First-principles data

crystal & case & theory & remark & lower bound on the orders of magnitude by which uptake is faster on Cu(111) than on SiOCH at 150 °C & upper limit of the log10 uptake-rate ratio Cu(111)/SiOCH at 150 °C \\
\hline
bare Cu(111) versus methylated amorphous SiO2 (a model of SiOCH), with 2.8 Si-CH3 and 1.4 OH per nm² & initial uptake of bis(ethylcyclopentadienyl)ruthenium after the inhibitor pivalic acid (100 Pa; a full layer wherever it stays), at 10 Pa precursor & transition-state theory on rev-vdW-DF2//r2SCAN+rVV10 (no better than guessing on published processes) & this method missed its lab check on sticking probabilities; first steps on ideal surfaces, not a film's selectivity; one patch of a glass that a learned potential made; the limits are for a further step that takes 1 s or no time; the slab may have a lower form; this approach missed its lab check on selectivity; uptake on Cu(111) is rough; uptake on SiOCH may be too high & -7.0 & -4.1 \\